Computed values

CuZn14Ga3Al6TaV7N32 (P1) by DFT (r2SCAN) -> net magnetic moment μ 0.00 μB/atom
RbNaY2O4 (P6_3/mmc) by DFT (r2SCAN) -> net magnetic moment μ 0.00 μB/atom
Sn2Nb2O7 (P2/c) by DFT (r2SCAN) -> net magnetic moment μ 0.00 μB/atom
Au4AlS4 (I-42m) by DFT (r2SCAN) -> net magnetic moment μ 0.00 μB/atom